NaLuAs2O6 in R3, #146
functional: GGA-PBEsol
lowest optical phonon at the zone centre (negative if imaginary): -75.52 cm⁻¹
mean electronic relative permittivity: 5.215
long-wavelength refractive index (mean over directions): 2.284

BaCaGe2O6 in Fm-3m, #225, using the BaSrGe2O6 cell parameters
functional: r2SCAN meta-GGA
lowest optical phonon at the zone centre (negative if imaginary): -141.5 cm⁻¹

Os4Al3Si in P4/mmm, #123
functional: GGA-PBEsol
lowest optical phonon at the zone centre (negative if imaginary): 72.31 cm⁻¹

O1-NiO2 in P-3m1, #164, strained +4.5% in shear between [11-20] and [0001]
functional: MACE-MPA-0+D3(BJ) (machine-learned potential)
remark: doubtful: it relaxed to a cell whose proportions differ from the given one's by over 8%
lowest optical phonon at the zone centre (negative if imaginary): 432.1 cm⁻¹